r2SCAN+rVV10//rev-vdW-DF2 run on CH3CHO adsorbate on Ir(211) (remark: the same calculation in rev-vdW-DF2 missed its lab check on binding energies) finished: harmonic Gibbs free energy of adsorption at 10 Pa and 200 °C = -0.60 eV, harmonic Gibbs free energy of adsorption at 10 Pa and 300 °C = -0.33 eV, harmonic Gibbs free energy of adsorption at 10 Pa and 400 °C = -0.06 eV
B2GP-PLYP-D3(BJ)//ωB97X-D3(BJ) run on loss of Cl⁻ from NiCl(NH2) on gas-phase electron attachment to leave neutral Ni(NH2) (remark: not checked against measurements; spin-contaminated; an electronic state is unsure) finished: 0 K thermochemical limit for the reaction = 1.15 eV
DFT (r2SCAN) run on NiAl (space group Pm-3m), Mn_Ni at the (112) APB, fault vector 1/2[11-1] finished: μ(Mn) at the nearest site to the fault plane = 3.42 Bohr magnetons, μ(Mn) far from the fault = 3.10 Bohr magnetons
LDA on r2SCAN+rVV10 geometries run on a free-standing (011) film of 8 cation layers cut from polar orthorhombic (Pca21) HfO2, polar axis c, with 3 × (O replaced by NH) on each face per 37 Å² cell (remark: not checked against measurements) finished: bulk energy of the parent phase with respect to monoclinic P21/c bulk = 48.6 meV per cation
r2SCAN+rVV10 run on substrate-free 1L h-BN with one adsorbed In atom (remark: a further charge may be stable) finished: equilibrium charge state at midgap = 0.00 e
DFT (r2SCAN) run on RuAl (space group Pm-3m), freestanding [111]-oriented nanowire, 0.57 nm in diameter,, 10 atoms per unit cell, composition Al5Ru5, T = 300 K, transport along the wire axis (remark: not checked against measurements; magnetic here, unlike the bulk, perhaps spuriously; a lower magnetic state may have been missed) finished: conductance in the ballistic limit = 1.47 G₀, area-specific ballistic conductance G_bal/A = 0.443 ×10¹⁵ S/m², ballistic G/A as a fraction of the bulk value = 0.319, electrical conductivity normalized to the bulk value for the same constant relaxation time = 0.179, percentage of ballistic conductance carried by majority-spin electrons = 43 %
DFT (r2SCAN) run on amorphous Ga-Zn oxide (Ga:Zn = 1:5), Zn atom (neighbours O at 1.87, 1.92, 2.16 and 2.20 Å; nearest metal Zn at 2.84 Å; 4.93 Å from the defect) at an O vacancy (charge +1; the missing O was bonded to 4 Zn; nearest metals Zn at 1.6 Å, Zn at 2.1 Å, Zn at 2.7 Å, Zn at 2.7 Å and Ga at 3.2 Å) (remark: not checked against measurements; a learned potential made the glass; the isotropic part lacks core polarization; this form is never the stable one in HSE06) finished: isotropic ⁶⁷Zn hyperfine coupling constant = 8.8 MHz, smallest-magnitude principal value of the ⁶⁷Zn hyperfine tensor = 7.8 MHz, ⁶⁷Zn hyperfine tensor eigenvalue of second-largest magnitude = 8.6 MHz, ⁶⁷Zn hyperfine coupling A_zz (largest-magnitude principal value) = 9.9 MHz
HSE06 on r2SCAN geometries run on amorphous mixed oxide of indium, gallium and zinc in the atomic proportions 3:1:1, In atom (neighbours O at 2.04, 2.12, 2.23, 2.25 and 2.46 Å; H at 1.96 Å; nearest metal Ga at 3.00 Å; 1.96 Å from the defect) at interstitial H (charge -1; as H on metal; nearest metals In at 2.0 Å, In at 2.0 Å, In at 2.8 Å, In at 2.9 Å and In at 3.0 Å) (remark: such values missed their lab check, which had only other elements; a learned potential made the glass; usually not the lowest form at this charge; includes a lasting rearrangement of the glass; the sign means little, as η is near 1) finished: C_Q(¹¹⁵In) = -297 MHz, η_Q = 0.94
B2GP-PLYP-D3(BJ)//ωB97X-D3(BJ) run on the gas-phase dissociative electron attachment e⁻ + SH(OEt) → SH⁻ + OEt (remark: not checked against measurements; a structure keeps a stray imaginary mode) finished: 0 K thermochemical limit for the reaction = 0.29 eV
B2GP-PLYP-D3(BJ)//ωB97X-D3(BJ) run on the gas-phase dissociative ionization e⁻ + IrO2Br → IrOBr⁺ + O + 2 e⁻ (remark: not checked against measurements; spin-contaminated) finished: 0 K thermochemical limit for the reaction = 15.14 eV
HSE06 ΔSCF on r2SCAN geometries run on In-Ga-O in the amorphous phase (In:Ga at. ratio 3:1), O atom (of a hydroxyl; neighbours In at 2.21 Å (which has 6 O), In at 2.25 Å (6 O), In at 2.41 Å (7 O); H at 0.973 Å; 0.97 Å from the defect) at interstitial H (charge +1; as a hydroxyl; nearest metals In at 2.7 Å, In at 2.8 Å, In at 2.8 Å, Ga at 3.0 Å and In at 3.2 Å) (remark: a learned potential made the glass; includes a lasting rearrangement of the glass; without the cell's charged background, about 0.2 eV higher per unit of positive charge) finished: ΔBE(O 1s) relative to the O mean in the defect-free film = 1.44 eV
HISS run on interstitial O in amorphous InGaZnO4 (cooled at 3 K/ps), at a site where it rests at charge 0 as a peroxide ion, with O bonded to Ga at 1.92 Å, In at 2.22 Å, and O bonded to Ga at 1.94 Å, In at 2.14 Å (remark: a learned potential made the glass; not checked against measurements, and a related check on crystals missed; a single hole may be bound too weakly; one site in one model) finished: correlation energy U = -0.73 eV
r2SCAN + Boltzmann transport with a constant mean free path run on YNi4P2 (space group P42/mnm), geometry optimized at the r²SCAN level (remark: this method missed its lab check) finished: apparent carrier concentration from the magnitude of the mean Hall coefficient at 295 K = 1.93 ×10²² cm⁻³, 295 K Hall mobility per nm of MFP = 1.97 cm² V⁻¹ s⁻¹
r2SCAN+rVV10//rev-vdW-DF2 run on Ta(CH3C(CH2)CH3)I4 on Al-terminated Al3Ta(110) (remark: the same calculation in rev-vdW-DF2 missed its lab check) finished: formation energy ΔE_f with respect to solid tantalum and gaseous CH4, HI and H2 = -1.77 eV
rev-vdW-DF2 run on bond cleavage in CH3F* yielding CH3* + F* on ε-TaN(10-11) terminated by N atoms (remark: this method missed its lab check; a structure isn't fully relaxed) finished: transition-state energy relative to the adsorbed reactant = 0.36 eV, TS energy vs. gas-phase reactant = -0.47 eV
PBE0-D3(BJ)//ωB97X-D3(BJ) run on gas-phase abstraction Ir(EtCp)(chd) + H → Ir(cyclo[C(CHCH3)CHCHCHCH])(chd) + H2, chd: 1,3-cyclohexadiene (remark: the same calculation in ωB97M-V missed its lab check on transition metals' reaction enthalpies) finished: Δ_rH(298 K) = -56.3 kJ/mol